DFT results

OH/H-terminated Si(100)-(2×1) (one of each per dimer, all OH on the same side of the dimer row), band of the Hf-O stretch of O bonded to Hf and Si (mixed with the motion of the slab's own bonds; Si-O stretch of O bonded to Hf and Si; one mode per cell) at the reacting site after the step O-H* + HfCl4 → O-HfCl3* + HCl, 1.2 nm² cell | DFT-PBEsol (remark: the product may have lower forms) | average interatomic distance in the bonds that stretch 1.923 Å
α-cristobalite SiO2(101) with 4.9 single silanols per nm², band of the O-H stretch of OH bonded to Si (2 modes per cell) at the reacting site before the step O-H* + Hf(MeCp)2Me(OMe) → O-Hf(MeCp)2(OMe)* + CH4, 1.6 nm² cell | DFT-PBEsol | average interatomic distance in the bonds that stretch 0.979 Å
pristine α-Al₂O₃(0001), band of the C-H stretch of CH3 bonded to Si (one mode per cell) at the reacting site after the step SiMe3(NMe2) → SiMe3* + NMe2*, 1.4 nm² cell | r2SCAN+rVV10 (remark: the product may have lower forms) | average interatomic distance in the bonds that stretch 1.092 Å | interatomic force constant along the bond axis, from the Cartesian Hessian 30.6 eV/Å²
β-Si₃N₄(0001) surface terminated with 6.0 NH₂ and 6.0 NH per nm², band of the Si-N stretch of NH2 bonded to Si (mixed with the motion of the slab's own bonds; one mode per cell) at the reacting site after the step N-H* + Hf(NMe2)4 → N-Hf(NMe2)3* + HNMe2, 1.5 nm² cell | rev-vdW-DF2 (remark: the product may have lower forms) | average interatomic distance in the bonds that stretch 1.723 Å